{"compound": "Pnma LaLuO3(100) on Pm-3m Ca3PN(110)", "method": "r2SCAN+rVV10", "work of separation [J m-2]": 1.01, "shortest film–substrate distance [Å]": 2.25, "dipole-induced potential shift at the interface [eV]": 0.83}
{"compound": "I4/mmm lead tetrafluoride (001)/P6₃/mmc lithium peroxide (101̄2) stack", "method": "r2SCAN+rVV10", "work of separation [J m-2]": 2.36, "shortest film–substrate distance [Å]": 1.78, "dipole-induced potential shift at the interface [eV]": 2.93}
{"compound": "interface between pentatitanium trisilicide and silicon (111), with Au segregation", "method": "r2SCAN with HSE06 band edges", "remark": "this method failed its lab check", "n-type barrier height [eV]": 0.39, "p-type barrier height [eV]": 0.73}
{"compound": "R3̄m antimony telluride (0001)/Fm3̄m polonium dioxide (111) stack", "method": "r2SCAN+rVV10", "work of separation [J m-2]": 0.39, "shortest film–substrate distance [Å]": 3.09, "dipole-induced potential shift at the interface [eV]": -0.56}
{"compound": "P2₁3 cobalt monosilicide (110)/R3̄m PtCoO₂ (011̄2) stack", "method": "r2SCAN+rVV10", "work of separation [J m-2]": 2.29, "shortest film–substrate distance [Å]": 1.76, "contact potential difference V_CPD [eV]": -0.04}
{"compound": "4H-SiC–amorphous Ga₀.₈Al₀.₂O₀.₉₁N₀.₃₉ interface", "method": "r2SCAN with hybrid band edges", "remark": "a learned potential made the glass; this method failed a lab check: barrier for electrons", "electron barrier from 4H-SiC into Ga₀.₈Al₀.₂O₀.₉₁N₀.₃₉ [eV]": -0.72}
{"compound": "P-4m2 AlInP2(100) [zincblende (110)] on I-42d CdGeAs2(100)", "method": "r2SCAN+rVV10", "work of separation [J m-2]": 0.90, "shortest film–substrate distance [Å]": 2.33, "dipole-induced potential shift at the interface [eV]": 0.77}
{"compound": "Fm3̄m silver bromide (110)/Pmc2₁ AlInN₂ (100) [wurtzite (11-20)] stack", "method": "r2SCAN+rVV10", "work of separation [J m-2]": 1.15, "shortest film–substrate distance [Å]": 2.22, "dipole-induced potential shift at the interface [eV]": -0.01}
{"compound": "Fm-3m CoSi2(111) on P-3m1 CaO2H2(0001)", "method": "r2SCAN+rVV10", "shortest film–substrate distance [Å]": 2.85, "dipole-induced potential shift at the interface [eV]": 0.70}
{"compound": "film of P3̄m1 BaMg₂Sb₂ (0001) on Pm3̄m scandium fluoride (100)", "method": "r2SCAN+rVV10 with HSE06 band edges", "hole barrier from BaMg₂Sb₂ into ScF₃ [eV]": 6.66, "electron barrier from ScF₃ into BaMg₂Sb₂ [eV]": -0.96}
{"compound": "Fm3̄m zirconium nitride (100)/Pnma YCuS₂ (100)", "method": "r2SCAN+rVV10 with HSE06 band edges", "remark": "this method failed a lab check: a barrier's change between two metals on one substrate", "n-type barrier height [eV]": 0.24, "p-type barrier height [eV]": 2.42}
{"compound": "junction between potassium tantalate and SrHf₀.₂₅Ti₀.₇₅O₃ on KTaO₃(001)", "method": "a dielectric-dependent hybrid + spin-orbit coupling", "hole barrier from KTaO₃ into SrHf₀.₂₅Ti₀.₇₅O₃ [eV]": -0.131, "calculated energy gap of KTaO₃ [eV]": 3.775, "calculated energy gap of SrHf₀.₂₅Ti₀.₇₅O₃ [eV]": 3.687}
{"compound": "Pm3̄m TmTl (111)/P2₁/c lanthanum disilicate (001) stack", "method": "r2SCAN+rVV10", "remark": "this method failed a lab check: work of separation", "work of separation [J m-2]": 2.04}
{"compound": "lead (111) bonded to rock salt-type tantalum nitride (110)", "method": "r2SCAN+rVV10", "equilibrium interfacial distance d0 [Å]": 2.50}
{"compound": "silver (111) bonded to baddeleyite-type zirconia (111)", "method": "r2SCAN+rVV10", "equilibrium interfacial distance d0 [Å]": 2.20}
{"compound": "Fm3̄m zirconia (110) (distorted by relaxation)/Pm3̄m ruthenium aluminide (110) stack", "method": "r2SCAN+rVV10", "remark": "it rests on a soft mode; an idealized interface; this method failed its lab check", "ion-relaxed inverse interfacial capacitance Ci⁻¹ [m²/F]": 0.8, "ΔEOT (relaxed ions) [Å]": 0.3}